Calculated properties

gaseous ZnMeBr, name: bromo(methyl)zinc / r²SCAN-D4//ωB97X-D3(BJ) (remark: not checked against measurements) / adiabatic ionization energy: 9.99 eV / electron affinity (adiabatic): 0.35 eV / anion vertical detachment energy: 1.43 eV
OH-terminated amorphous HfO2 (6.7 OH nm⁻²), reaction O-H* + MoO2Cl2 → O-MoO2Cl* + HCl at a full inhibitor layer of aniline (bound by aniline + OH* → C6H6N* + H2O; 4.2 per nm²), 1.19 nm² supercell / r²SCAN+rVV10 (remark: an unconfirmed saddle; one patch of a glass that a learned potential made) / r‡(H–Cl) for the reacting atoms: 1.42 Å / r‡(Mo–O) for the reacting atoms: 1.82 Å / r‡(O–H) for the reacting atoms: 1.41 Å / r‡(Mo–Cl) for the reacting atoms: 3.78 Å
adsorbed CHCCHC on Ru(0001) with preadsorbed O at 3.9 atoms/nm², surface cell area 1.02 nm² / RPBE//rev-vdW-DF2 (remark: the same calculation in rev-vdW-DF2 missed its lab check on clean surfaces) / formation energy with CH4(g) and H2(g) as reference states: 5.97 eV / coverage-induced change in adsorption energy from the clean surface (positive if weaker): 0.84 eV
single gas-phase pair of neutral Li and Mn atoms, zero of energy at infinitely separated atoms, lowest electronic state obtained / scalar-relativistic ωB97M-V (remark: not checked against measurements) / energy relative to the separated atoms at R = 0.7 Å: 65.83 eV / energy relative to the separated atoms at R = 0.8 Å: 40.05 eV / energy relative to the separated atoms at R = 0.9 Å: 24.71 eV / energy relative to the separated atoms at R = 1 Å: 15.84 eV / energy relative to the separated atoms at R = 1.1 Å: 10.79 eV / energy relative to the separated atoms at R = 1.2 Å: 7.931 eV
elementary step CHCCCHCHC* → CCHCHCCC* + H* at the Al/Ir-terminated (110) surface of IrAl / harmonic transition-state theory on rev-vdW-DF2 (remark: this method missed its lab check on barriers) / log10 of the forward rate constant in s⁻¹ at 200 °C: 4.8 / log10 of the forward rate constant in s⁻¹ at 300 °C: 6.3 / log10 of the forward rate constant in s⁻¹ at 400 °C: 7.4 / log10 of the site-normalized backward rate constant in s⁻¹ at unit coverages, 300 °C: 4.1
the gas-phase reaction SbH2I → SbH2 + I / ωB97M(2)//PBE0-D3(BJ) / bond dissociation energy at 298 K (as an enthalpy): 208.3 kJ/mol
elementary step OSiO* → SiO* + O* at the Ni/Si-terminated (111) surface of NiSi / RPBE//rev-vdW-DF2 (remark: not checked against measurements) / Δ_rE for separately adsorbed species: -0.30 eV
the reaction Ir(CH2CHCHCH2)(Cp)* + O* → Ir(Cp)* + CH2CHCH(CH2)O* on Ir(111) / RPBE//rev-vdW-DF2 (remark: this method puts whole depositions too far uphill) / Δ_rE for separately adsorbed species: -2.07 eV
Al(CH3)2 adsorbed on Al-terminated RuAl(100) / rev-vdW-DF2 (remark: this method missed its lab check) / energy of formation from Al(s), CH4(g) and H2(g): 0.85 eV
gas-phase dissociative ionization e⁻ + Se(OH)(OMe) → Se(OH)⁺ + OCH3 + 2 e⁻ / ωB97M-V//ωB97X-D3(BJ) (remark: not checked against measurements) / 0 K thermochemical threshold energy: 11.49 eV
perovskite SrTiO3 with 4 Ba for Sr in 8 formula units, one quasi-random cell, (110) film at +2% biaxial strain, space group Cc / r²SCAN+rVV10 (remark: not checked against measurements; for one orientation of the dopants) / fractional contribution of oxygen to the valence band edge: 0.99 / Ti weight at the conduction band minimum (CBM): 0.90 / O weight at the conduction band minimum (CBM): 0.08
the gas-phase reaction Al(iPr-amd)3 + H2O → Al(OH)(iPr-amd)2 + HiPr-amd, iPr-amd: N,N'-diisopropylacetamidinato / transition-state theory on ωB97M-V//PBE0-D3(BJ) (remark: not checked against measurements; the barrier from the reactants' complex may be much higher) / log10(k′/s⁻¹), with k′ the pseudo-first-order rate constant at 100 Pa co-reactant and 200 °C: -3.8 / log10(k′/s⁻¹), with k′ the pseudo-first-order rate constant at 100 Pa co-reactant and 300 °C: -2.8 / log10(k′/s⁻¹), with k′ the pseudo-first-order rate constant at 100 Pa co-reactant and 400 °C: -2.1
CH3NH(ads) → CH2NH(ads) + H(ads) on Si-terminated Mo3Si(110) / optB88-vdW//rev-vdW-DF2 (remark: not checked against measurements) / Δ_rE for separately adsorbed species: 0.73 eV
polar orthorhombic Hf0.5Zr0.5O2 (space group 29) with cation-site Al at 6.25% and compensating O vacancies on 1.56% of the O sublattice, single-domain (001) epitaxial film at 0% in-plane biaxial strain, single Hf15Zr15Al2O63 SQS, 1 ∥ long axis, 3 ∥ polarization defined relative to the fluorite phase / r²SCAN+rVV10 (remark: not checked against measurements) / elastic stiffness constant C11: 327 GPa / elastic stiffness constant C22: 391 GPa / elastic stiffness constant C33: 398 GPa / elastic stiffness constant C23: 132 GPa / elastic stiffness constant C13: 98 GPa / elastic stiffness constant C12: 129 GPa
alpha-quartz silica [P3221], Cr_Si center, Q = -2, S = 2, ~C2 / PBEsol on HSE06 geometries / total spin-up minus spin-down population of the Cr atoms: 3.57 electrons / total spin-up minus spin-down population of the O atoms: 0.39 electrons / total spin-up minus spin-down population of the Si atoms: 0.04 electrons
monoclinic ZrO2(-111) hydroxylated to 4.5 bridged OH groups/nm², C atom (in C9H17N2O3Zr; bonded to 3 H and N; one of 4 alike) of the adsorbed product of the step O-Zr(C5H5)(NMe2)2* + O3 → O-Zr(NMe2)2(C5H5O3)* (earlier: ZrCp(NMe2)3 binds at O-H and loses NMe2 as HNMe2), coverage = 0.75/nm2 / PBEsol ΔSCF on r²SCAN+rVV10 geometries (remark: its lab check passed, but had no case like this; the product may have lower forms) / carbon 1s ionisation energy referred to the adsorbate-free surface's vacuum level after calibration against a single measured line: 289.91 eV
S at the Σ5 (210)[001] symmetric tilt grain boundary in fcc Cu, one solute atom per 0.86 nm² / RPBE (remark: only its sign in r2SCAN was checked against measurements) / ΔW_sep per solute atom (Rice-Wang), solute at the most stable site of either fracture surface, negative for embrittlement: -1.25 eV
the gas-phase dissociative ionization e⁻ + CuCl(NH3) → Cu(NH3)⁺ + Cl + 2 e⁻ / B2GP-PLYP-D3(BJ)//ωB97X-D3(BJ) (remark: not checked against measurements) / 0 K thermochemical threshold energy: 10.74 eV
β-gallium oxide, Te_O center, 3-fold Ga-coordinated O site, mean distance 1.91 Å, total magnetic moment 1 μB for q = +5 and 0 μB for q = +4 / DD-r²SCAN (remark: it has rearranged away from the named sites; one charge is never the lowest (negative U); the same atoms are lower as another defect; an unsure charge correction; from an extrapolated curve; such barriers missed their lab check, and real ones can be far lower) / electron capture barrier E_b (classical, CCD, initial charge state q = +5): 1.47 eV
gas-phase oxidative addition Ir(C2H4)(acac) + H2 → IrH2(C2H4)(acac), acac: acetylacetonate / r²SCAN-D4//ωB97X-D3(BJ) (remark: the same calculation in ωB97M-V missed its lab check on transition metals' reaction enthalpies) / 298 K reaction enthalpy: -185.0 kJ/mol
hydroxylated wurtzite ZnO(0001) with a bridging OH density of 5.6 × 10¹⁴ cm⁻², surface Zn atom (bonded to 3 O, and to C of the adsorbate; 1.1 Å below the adsorbate-free surface's top heavy atom) beside reacted GaMe3 (split into C2H6Ga (on O) and CH3 (on Zn)), coverage = 0.92/nm2 / r²SCAN ΔSCF on r²SCAN+rVV10 geometries (remark: its lab check passed, but had no case like this; the slab has an unscreened polarization field; other products may be lower) / ΔBE_final(Zn 2p3/2) vs. substrate peak: -0.22 eV
Al2Ca [Fd-3m] / PBEsol + defect scattering theory (remark: not checked against measurements; this defect holds the excess only above a site fraction of about 4e-09 at 400 °C) / Δρ_0 per at.% excess Ca, Ca_Al antisite-compensated, dilute limit: 16.6 micro-ohm cm
the gas-phase dissociative ionization e⁻ + GeMe(OH) → Ge(OH) + CH3⁺ + 2 e⁻ / ωB97M-V//ωB97X-D3(BJ) (remark: not checked against measurements) / 0 K thermochemical threshold energy: 12.52 eV
nitrogen incorporated in place of oxygen in the amorphous InGaZnO4 network, at an O site with original In–O bond lengths of 2.05, 2.06 and 2.12 Å / r2SCAN (remark: a learned potential made the glass; not checked against measurements, and a related check on crystals missed; the RPA puts such levels lower in energy; one site in one model; includes a lasting rearrangement of the glass) / transition level (+/-) below E_c: 0.76 eV
the gas-phase silylation PtCl2(CO)2 + SiH4 → Pt(SiH3)Cl(CO)2 + HCl / PBE0-D3(BJ)//ωB97X-D3(BJ) (remark: not checked against measurements) / relative enthalpy ΔH of the singlet TS in step 1 of 2 at 298 K (separated reactants as zero): 97.8 kJ/mol
an isolated pair of neutral B and P atoms, lowest electronic state found, relative to the separate atoms / scalar-relativistic CCSD(T) (remark: not checked against measurements) / energy relative to the separated atoms at R = 0.07 Å: 9753.1 eV / energy relative to the separated atoms at R = 0.1 Å: 5798.2 eV / energy relative to the separated atoms at R = 0.125 Å: 4078.3 eV / energy relative to the separated atoms at R = 0.2 Å: 1839.4 eV / energy relative to the separated atoms at R = 0.25 Å: 1219.6 eV / energy relative to the separated atoms at R = 0.3 Å: 838.4 eV
the seventh transition state in the aqueous cleavage of the Si-N bond of Si(NH2)F2-NH2 (a cluster model of silicon nitride) by water (helped by H3PO4), 3 further explicit waters, etchant at 1 mol/L, associative path; at this point: Si-N breaks / ωB97M-V/SMD//B3LYP-D4 / WBI(Si–N_leaving): 0.08 / IAO atomic charge at the Si centre: 1.94 e / leaving N atom charge (IAO): -0.85 e
zirconium disilicide [Cmcm], vacancy-mediated Si self-diffusion jump, 2.39 Å hop between symmetry-equivalent Si sites (Wyckoff 4c, shortest bond Si–Si 2.39 Å), jump vector (0, -0.1, -0.5) in fractional coordinates / PBEsol (remark: not checked against measurements) / activation barrier for the jump: 0.34 eV
gaseous Si(OMe)2(OtBu)⁺, singlet, cation of: (tert-butoxo)dimethoxosilicon / ωB97X-D3(BJ) / zero-point vibrational energy (ZPVE): 5.845 eV
the gas-phase dissociative electron attachment e⁻ + Mn(MeCp)(CO) → Mn(CO)⁻ + MeCp / r²SCAN-D4//ωB97X-D3(BJ) (remark: not checked against measurements) / 0 K thermochemical threshold energy: 2.86 eV
gas-phase ion-pair formation e⁻ + SiMe3(OAc) → SiMe2(OAc)⁺ + CH3⁻ + e⁻ / r²SCAN-D4//ωB97X-D3(BJ) (remark: not checked against measurements) / 0 K thermochemical threshold energy: 9.09 eV
Ta in place of one Mo atom 1.1 Å below the Si-terminated tetragonal MoSi2(112) surface / BEEF-vdW on rescaled rev-vdW-DF2 geometries (remark: the same calculation in rev-vdW-DF2 missed its lab check on pure metals) / formation energy of substitutional Ta on the Mo site (referenced to the elemental solids): 0.34 eV / impurity segregation energy, E(this site) − E(same site type 5.0 Å deep): -0.21 eV